[DFT-r2SCAN] Ba2ZnGa2 (space group C2/m): distance between nearest gallium atoms = 2.46 Å, Zn–Ga nearest-neighbor distance = 2.63 Å, Ba–Zn nearest-neighbor distance = 3.32 Å, Ba–Ga nearest-neighbor distance = 3.34 Å
[r2SCAN+rVV10] BaSr2F (space group Fd-3m): Sr–F nearest-neighbor distance = 2.45 Å, Ba–Sr nearest-neighbor distance = 4.70 Å
[DFT-r2SCAN] monoclinic CdNaF₄ (space group P2₁/c): Cd–F nearest-neighbor distance = 2.05 Å, Na–F nearest-neighbor distance = 2.27 Å
[DFT-r2SCAN] PdCu4Au3 (space group Pmma): Cu–Au nearest-neighbor distance = 2.64 Å, Pd–Cu nearest-neighbor distance = 2.65 Å
[DFT-r2SCAN] tetragonal Cu₄PtCa₂Ge₃ (space group P-4m2): Cu–Ge nearest-neighbor distance = 2.36 Å, Pt–Cu nearest-neighbor distance = 2.51 Å, Ca–Cu nearest-neighbor distance = 3.10 Å
[DFT-r2SCAN] tetragonal Ag₂PtSc₃ (space group P4/mmm): Sc–Pt nearest-neighbor distance = 2.85 Å, Sc–Ag nearest-neighbor distance = 2.94 Å
[DFT-r2SCAN] tetragonal Al₂PdY₃ (space group P4/mmm): Y–Pd nearest-neighbor distance = 3.04 Å, Y–Al nearest-neighbor distance = 3.12 Å
[DFT-r2SCAN] tetragonal RhMn₂Ti₃ (space group P4/mmm): Ti–Mn nearest-neighbor distance = 2.55 Å, Ti–Rh nearest-neighbor distance = 2.67 Å